Simulation summary

r²SCAN+rVV10 gives the ligand transfer F* + TiBr4 → Br* + TiFBr3, which hands Br to a top Zr atom (originally bonded to 6 F) on β-ZrF4 (100) surface (surface unit cell of 1.54 nm²) (remark: this method missed its lab check on barriers; a higher saddle may lie on the way; the saddle may be that of another motion) an activation barrier (from the adsorbed state) of 0.18 eV, a transition-state energy (relative to the separated reactants) of -0.72 eV and a reverse barrier (from the adsorbed products) of 0.11 eV.
DD-PBE0 on HSE06 geometries predicts that a cadmium substitutional on germanium (Cd_Ge) in argutite (GeO2) (charge 0, spin 1, about D2h symmetry, nucleus: Ge with 6 O at 1.87 to 1.89 Å, 3.46 Å from the atom with the most spin, mean of 4 alike) (remark: the isotropic part lacks core polarization) has an isotropic ⁷³Ge hyperfine coupling a of 3.03 MHz and an axial ⁷³Ge hyperfine coupling b (A∥ = a + 2b) of -0.08 MHz.
harmonic transition-state theory on rev-vdW-DF2 gives the reaction Ir(cod)(Cp)* → Ir(Cp)* + cod* on Ir(211) precovered with 1.6 (Cp) per nm² (1.82 nm² cell, cod: 1,5-cyclooctadiene) (remark: this method missed its lab check on clean surfaces' barriers; the barrier may be far too high, as the path may not begin at the reactant's lowest pose; the path may rise further; any barrier to entering the layer is left out; only an estimate, as no saddle converged; may be too fast, as any rise to the separated fragments isn't counted) a log10 of the reaction probability per collision from the gas (300 °C, if the layer doesn't block it) of -2.4.
HISS gives an In vacancy near the interface of Al2O3 on As-terminated In0.5Ga0.5As(001) (8.4 Å into the In0.5Ga0.5As from interface 2, the lower As-terminated (001) face of In0.5Ga0.5As against Al2O3, at a site bonded to 4 As) (remark: one site in one model; a metastable level in HSE06; the defect moves or rebonds away from this site; not converged with the cell's size; the same calculation in HSE06 missed its lab check) a transition level above valence band of In0.5Ga0.5As (+2/+1) of 0.05 eV.
LAK ΔSCF on r²SCAN geometries predicts that an In atom (neighbours O at 2.00, 2.11, 2.13, 2.30 and 2.36 Å; nearest metal Ga at 3.03 Å; 2.39 Å from the defect) at an O vacancy (charge +2; the missing O was bonded to 2 In and 2 Ga; nearest metals Ga at 2.2 Å, In at 2.4 Å, In at 2.5 Å, Ga at 3.0 Å and Ga at 3.3 Å) in amorphous 2:3:1 indium-gallium-zinc oxide (remark: not checked against measurements; a learned potential made the glass; without the cell's charged background, about 0.2 eV higher per unit of positive charge) has a core-level In 3d binding-energy shift (relative to its element's mean in the defect-free film) of 0.81 eV.
r²SCAN gives RuSi (Pm-3m, cubic) (under uniaxial tension along [221], all other stress components relaxed) a lowest phonon frequency (over a small supercell's wavevectors without the translations, negative if imaginary, at 5% tensile strain) of 2.91 THz.
HSE06 ΔSCF gives a C atom (bonded to 4 Si at 1.84 to 1.91 Å; bonded to the added Si; 2.3 Å into the 4H-SiC from the interface) at Si on C's site (charge +4; 2.4 Å into the 4H-SiC from the interface) in a stack of 4H-SiC(11-20) with an overlayer of SiO2 (remark: atoms' shifts narrowly missed their lab check; one small model of the interface; includes a wider rearrangement of the stack; atoms move off their sites; not converged with the cell's size) a core-level C 1s binding-energy shift (relative to the same atom without the defect) of 1.80 eV.
r²SCAN molecular dynamics predicts that the recoil ejection of SiCl from the surface of Si0.5Ge0.5(100)-(2×1), with one H on each dimer atom, then modified (H replaced by Cl: 3.3 per nm²) (kick along the outward normal to the group SiCl as a whole, which has 3 Si-Ge bonds to the surface and whose Si lies 1.93 Å below the highest atom, 1.22 nm² cell at 0 K, one trajectory after a recoil of 8.046 eV) has a magnetic moment within the SiCl's atomic spheres (at 126.7 fs) of 0.19 μB, a magnetic moment within the SiCl's atomic spheres (at 161.9 fs) of 0.21 μB and a magnetic moment within the SiCl's atomic spheres (at 205.9 fs) of 0.28 μB.
PBEsol ΔSCF on r²SCAN+rVV10 geometries predicts that a Sn atom (bonded to 4 Cl, and to O of the surface) of intact adsorbed SnCl4 on Si(100)-(2×1), with one OH and one H on each dimer, and every OH on the same side of the row (coverage 0.85 per nm²) (remark: not checked against measurements; the surface is metastable, as it has a lower form; at best metastable, as a reacted form is lower; less sure, as electrons probably drifted into a level that the hole pulls down) has a core-level Sn 3d5/2 binding-energy shift (relative to Sn bonded to 4 Cl in gaseous SnCl4) of -3.12 eV.
rev-vdW-DF2 predicts that the reaction CH3CHC* → CH2CHC* + H* on Al/Cu-terminated η2-CuAl(001) (axes b < c < a) (remark: the barrier may be too low, as DFT didn't follow the whole path) has a C-H distance in the transition state (breaking bond) of 1.98 Å, a magnitude of the transition state's imaginary frequency (rigid slab) of 222 cm-1, a net Bader charge on the adsorbate in the transition state of -1.88 e and a zero-point correction to the forward barrier of -0.15 eV.
HSE gives the aluminum–aluminum complex (Al_Sn–Al_Sn) in rutile SnO2 (P4_2/mnm, tetragonal) (most stable geometry for each charge state) (remark: the supercell may bias an open shell's anisotropy; not checked against measurements) a slope of the formation energy with tensile biaxial strain in the (001) plane (charge 0) of 142 meV/%, a slope of the formation energy with tensile strain under uniaxial stress along [100] (charge 0, minimum over orientations) of 27 meV/% and a slope of the formation energy with tensile strain under uniaxial stress along [100] (charge 0, maximum over orientations) of 32 meV/%.
r²SCAN predicts that the arsenic–vacancy complex (As_Te–V_Te) in zinc-blende CdTe (charge +1, atom: As with 4 Cd at 2.54 to 2.61 Å, part of the defect) has a Bader charge of As (ground state) of -0.68 e.
HSE predicts that interstitial H near the interface of nitrided SiO2 on Si(110) (5.1 Å deep in the amorphous SiO2 measured from interface #2, number of bonds: 1 to O for charge +1 e, 1 to Si for charge -1 e) (remark: one site in one model; its depth differs with its charge) has a net spin moment (charge state -1) of 0.00 μB, a length of the H atom's shortest bond, to Si (charge state -1) of 1.482 Å and an intrinsic atomic orbital (IAO) charge of the H atom (charge state -1) of -0.21 e.
rev-vdW-DF2 gives the band of the bend of OH bonded to Si (mixed with the motion of the slab's own bonds; the higher in wavenumber of 2 such; one mode per cell) at the reacting site before the step O-H* + SiHCl3 → O-SiHCl2* + HCl on OH-terminated amorphous SiO2 (4.1 OH nm⁻²) (1.5 nm² supercell) (remark: not checked against measurements; one small patch, and a learned potential made the glass; less sure, as it couples to atoms that were held) an infrared intensity (per cell, field normal to the surface) of 87 km/mol.
RPBE//r²SCAN+rVV10 predicts that the reaction H(surface) + 1/2 Cl2(g) → Cl(surface) + 1/2 H2(g) on 4H-SiC(0001) with each top Si singly capped by H, 3.1 H per nm² of which are replaced by Cl (surface unit cell of 0.98 nm²) (remark: r2SCAN+rVV10 missed its lab check on metals; on the hexagonally stacked one of this polytype's two terraces) has a mean reaction energy (from zero up to this coverage) of -1.52 eV.
rev-vdW-DF2 predicts that the band of the scissor of NH2 bonded to Mo and N (one mode per cell) at the reacting site after the step N2H4 → NHNH2* + H* (N2H4 dissociates at a bond to H) on clean Mo(110) surface (1.1 nm² supercell) (remark: such values missed their lab check in r2SCAN+rVV10; the product may have lower forms) has a harmonic wavenumber of 1541 cm-1.